First-principles data

Hg7CdZn24S32 [Cm] | r²SCANh | calculated VBM–CBM gap 2.46 eV
β-cadmium diphosphide, Na_{Cd} | r²SCAN, against HSE06's band edges | acceptor level position above E_v 0.20 eV | deepest defect energy level (above the VBM or below the CBM, whichever is closer) 0.20 eV
orthorhombic In₁₀Si₂O₁₉ [No. 36] | HSEsol | calculated VBM–CBM gap 2.48 eV
tetragonal Zr₃Si [No. 86] | r2SCAN meta-GGA | net spin moment 0.00 Bohr magnetons per atom
monoclinic Cu₃Pd₄(421) slab [No. 12] | r2SCAN meta-GGA | E_surf 1.65 J m⁻²
Er2NiCu [Amm2] | r2SCAN meta-GGA | ρ_calc 9.62 g cm⁻³ | formation energy ΔE_cp relative to the most competing phases 2 meV per atom | total DOS at the Fermi energy 0.54 per eV per atom
tetragonal Bi₃Ba₆O₂ [No. 139] | r²SCAN+rVV10 | ΔE_f -1.77 eV per atom
orthorhombic SnK₂Te₂ [No. 36] | r²SCAN+rVV10 | ρ_calc 3.95 g cm⁻³ | formation energy ΔE_cp relative to the most competing phases 48 meV per atom | cohesive energy 2.92 eV per atom
cubic AgRuSc₂ [No. 225] | r²SCAN+rVV10 | ΔE_f -0.44 eV per atom
triclinic TiIn₇Cd₈Cs₈F₄₈ [No. 2] | r2SCAN meta-GGA | ΔE_f -2.84 eV per atom
orthorhombic Co₄Sr₆O₁₃ [No. 65] | r2SCAN meta-GGA | ρ_calc 5.35 g cm⁻³ | formation energy ΔE_cp relative to the most competing phases 54 meV per atom | cohesive energy 5.11 eV per atom
tetragonal tungsten silicide [No. 139] | r2SCAN meta-GGA | ΔE_f -0.31 eV per atom; vs experiment: formation enthalpy -22 kcal/mol (C11 tetragonal)